| Crystal | Symmetry | Case | Theory | Remark | Result |
|---|---|---|---|---|---|
| F/Al(100) at a coverage of 3.1 atoms/nm² | - | recoil ejection of F from the surface, primary knock-on atom F in the topmost position, 1 F–Al bond to the slab, directed along the normal toward vacuum, 1.27 nm² cell, 0 K | r²SCAN molecular dynamics | this method missed its lab check on differences between elements' cohesive energies; from the kinematics of one elastic head-on hit from behind, so not a sputtering threshold | minimum He ion energy to give the threshold recoil 14.0 eV; minimum Ne ion energy to give the threshold recoil 8.04 eV; minimum Ar ion energy to give the threshold recoil 9.19 eV; minimum Kr ion energy to give the threshold recoil 13.3 eV; minimum Xe ion energy to give the threshold recoil 18.2 eV; minimum electron energy to give the threshold recoil 65.4 keV |
| amorphous InGaZnO4 (cooled at 270 K/ps) | - | In atom (bonded to 6 O; 3.85 Å from the defect) at an O vacancy with one H 4.6 Å away (charge +1; as H on metal; the missing O was bonded to 1 In and 3 Zn; the metals nearest to the vacant site are Zn at 1.9 Å, Zn at 2.3 Å, In at 2.6 Å, Zn at 2.9 Å and Ga at 3.2 Å) | HSE06 on r²SCAN geometries | such values missed their lab check, which had only other elements; a learned potential made the glass; includes a lasting rearrangement of the glass | quadrupole coupling C_Q of ¹¹⁵In 267 MHz |
| Pt(111) surface, no adsorbates or surface termination groups | - | reaction Pt(MeCp)Me3 → C9H15Pt* + H* (dissociative adsorption), 1.07 nm² supercell | RPBE//r²SCAN+rVV10 | not checked against measurements; a more strongly bound state lies off this path; its electronic state is in doubt | adsorption energy before reaction (negative if bound) 0.30 eV |
| Sr-deficient perovskite SrZrO3 with 1 Sr-site vacancy and 2 Sr-site Bi per 8 f.u. | - | most stable configuration found, stress-free, Pm symmetry | DD-PBE0 on r²SCAN+rVV10 geometries | not checked against measurements | calculated band gap 5.2 eV |
| TiC | Fm-3m, #225 | Cd in solid solution, chemical-potential range limited by precipitation of the pure elements or by vacancies forming spontaneously, without other compounds as competing phases | RPBE on r²SCAN geometries | not checked against measurements | equilibrium activation energy of diffusion as an interstitial, from its most stable site (Ti-rich) 7.51 eV; equilibrium activation energy of diffusion as an interstitial, from its most stable site (C-rich) 7.01 eV |
| vapor-phase oxidative addition (OA) step RhCl(PF3) + SiHCl3 → RhH(SiCl3)Cl(PF3) | - | - | ωB97X-D3(BJ) | - | Si-H distance (broken bond, in the product) 2.56 Å; Si-H Mayer bond order (broken bond, in the product) 0.06; Rh-Si distance (new bond in the product) 2.23 Å; Rh-Si Mayer bond order (new bond in the product) 1.11; Rh-H distance (new bond in the product) 1.51 Å; Rh-H Mayer bond order (new bond in the product) 0.91 |
| dissociation of adsorbed SiH3CH3 into adsorbed SiH2CH3 and H on the C-covered, Si-terminated Mo3Si(110) surface (11.1 C nm⁻²) | - | supercell area of 1.35 nm² | optB88-vdW//rev-vdW-DF2 | the same calculation in rev-vdW-DF2 missed its lab check on clean surfaces' barriers; the surface itself rearranges; the layer rearranges into a lower form than its reference; the layer has a lower arrangement that the search missed; counts from the reactant's rearranged layer; may include a further rebuilding of the surface | reverse activation barrier from the separately adsorbed products 1.29 eV |
| amorphous oxide of In and Ga in the atomic ratio 1:5 | - | O atom (bonded to 2 In and 1 Ga; 3.04 Å from the defect) at an O vacancy (charge 0; the missing O was bonded to 3 Ga; nearest metals Ga at 1.4 Å, Ga at 1.8 Å, Ga at 2.2 Å, Ga at 3.4 Å and Ga at 3.4 Å) | r²SCAN | such values missed their lab check; a learned potential made the glass | quadrupole coupling C_Q of ¹⁷O 4.40 MHz; field-gradient asymmetry η 0.76 |
| amorphous GeSe2 | - | one H2O molecule, at one cell's lowest site, centred 3.13 Å from the nearest atom of the undisturbed glass, closest contact H to Se 2.61 Å, at rest | r²SCAN+rVV10 | a learned potential made the glass | Bader charge of the molecule -0.02 e; longest bond length in the molecule 0.972 Å; largest displacement of an atom of the glass 0.23 Å; strain energy of the glass 0.04 eV |
| VSi2 | P6222, #180 | B bound to the Si vacancy, 5 Si and 5 V around the boron atom | PBEsol on rescaled r²SCAN geometries | not checked against measurements | binding energy of interstitial B to the vacancy (positive if they attract, without zero-point energy) 2.45 eV; binding energy of interstitial B to the vacancy (positive if they attract, with zero-point energy from r2SCAN) 2.51 eV |
| reaction SiH4* → SiH3* + H* on Ru/Si-terminated CsCl-type RuSi(110) precovered with 13.4 O per nm² | - | supercell area of 0.97 nm² | harmonic transition-state theory on r²SCAN+rVV10//rev-vdW-DF2 | the same calculation in rev-vdW-DF2 missed its lab check on clean surfaces' barriers; the layer has a lower arrangement that the search missed; the surface itself rearranges; counts from the reactant's rearranged layer; the top may be too high, as its layer is in a higher form than the reactant's; may include a further rebuilding of the surface; DFT didn't follow the whole path; an earlier saddle may be higher | log10 of the reaction probability per collision from the gas (300 °C, if the layer doesn't block it) -3.9 |
| amorphous In-Ga oxide (In:Ga = 1:1) | - | O atom (bonded to 2 In and 1 Ga at 1.92 to 2.10 Å), defect-free, quenched sample 6 | LAK on r²SCAN geometries | such values missed their lab check; a learned potential made the glass | quadrupole coupling C_Q of ¹⁷O 4.05 MHz |